DFT results

- luzonite-type Ga0.75Al0.25As, Re substitutional on Ga, atomically ordered alloy: HSE06 shortest Re–As separation, defect charge +1 2.40 angstrom, off-center displacement of Re (charge state +1) 0.01 angstrom, shortest Re–As separation, defect charge 0 2.40 angstrom, off-center displacement of Re (charge state 0) 0.00 angstrom, shortest Re–As separation, defect charge -1 2.40 angstrom, off-center displacement of Re (charge state -1) 0.12 angstrom